First-principles data

RbI(100) [Fm-3m]/Al2O3(11-23) [R-3c] heterointerface | r2SCAN+rVV10 with HSE06 band edges | valence band discontinuity ΔEv (positive if higher in the film) 0.993 eV | conduction band discontinuity ΔEc (positive if higher in the film) -2.60 eV
I41/amd TiO2(112) on F-43m ZnSe(110) | r2SCAN+rVV10 with HSE06 band edges | valence band discontinuity ΔEv (positive if higher in the film) -2.73 eV | conduction band discontinuity ΔEc (positive if higher in the film) -1.47 eV
Cu3VSe4(100) [P-43m]/Si(100) [Fd-3m] heterointerface | r2SCAN+rVV10 with HSE06 band edges | valence band discontinuity ΔEv (positive if higher in the film) -0.180 eV | conduction band discontinuity ΔEc (positive if higher in the film) 0.401 eV
BaMg2P2(10-11) [P-3m1]/ZnTe(100) [F-43m] heterointerface | r2SCAN+rVV10 with HSE06 band edges | valence band discontinuity ΔEv (positive if higher in the film) -0.284 eV | conduction band discontinuity ΔEc (positive if higher in the film) -0.561 eV
Fm-3m SrF2(111) on R-3m MgB9N(10-11) | r2SCAN+rVV10 with HSE06 band edges | valence band discontinuity ΔEv (positive if higher in the film) -5.13 eV | conduction band discontinuity ΔEc (positive if higher in the film) 1.59 eV
Pbam Ca2SnO4(010) on Cm ScAl3N4(010) [wurtzite (11-20)] | r2SCAN+rVV10 with HSE06 band edges | valence band discontinuity ΔEv (positive if higher in the film) -2.27 eV | conduction band discontinuity ΔEc (positive if higher in the film) -2.84 eV
Pnnm RuP2(101) on Pm-3m BaSnO3(100) | r2SCAN+rVV10 with HSE06 band edges | valence band discontinuity ΔEv (positive if higher in the film) 1.91 eV | conduction band discontinuity ΔEc (positive if higher in the film) 0.373 eV
MoS2(0001) [P63/mmc]/IrF3(01-12) [R-3c] heterointerface | r2SCAN+rVV10 with HSE06 band edges | valence band discontinuity ΔEv (positive if higher in the film) 1.40 eV | conduction band discontinuity ΔEc (positive if higher in the film) -0.382 eV
Ba3In2O6(001) [I4/mmm]/BaZrO3(100) [Pm-3m] heterointerface | r2SCAN+rVV10 with HSE06 band edges | valence band discontinuity ΔEv (positive if higher in the film) 0.521 eV | conduction band discontinuity ΔEc (positive if higher in the film) -2.04 eV
C2221 BaNb2O6(001) on Pnma BiCuS2(001) | r2SCAN+rVV10 with HSE06 band edges | valence band discontinuity ΔEv (positive if higher in the film) -1.94 eV | conduction band discontinuity ΔEc (positive if higher in the film) 1.20 eV
GaN(10-10) [P63mc]/AlN(10-10) [P63mc] heterointerface | r2SCAN+rVV10 with HSE06 band edges | valence band discontinuity ΔEv (positive if higher in the film) 0.785 eV | conduction band discontinuity ΔEc (positive if higher in the film) -1.66 eV [experiment: the interface of AlN with GaN: conduction band offset = 1.45 eV (in size, (0001) face, AlN on GaN(0001), photoemission); the interface of AlN with GaN (wurtzite): valence band offset = 0.7 eV (in size, 300 K)]
Pbcn MgNb2O6(010) on I41/a ZrGeO4(001) | r2SCAN+rVV10 with HSE06 band edges | valence band discontinuity ΔEv (positive if higher in the film) 0.0554 eV | conduction band discontinuity ΔEc (positive if higher in the film) -0.584 eV